Simulation summary

optB88-vdW run on Au2In2SnSb (Amm2) (remark: doubtful: it includes the strain energy of another functional's geometry) finished: energy of mixing from AuInSn and AuInSb in the Amm2 structure = 3.365 meV/atom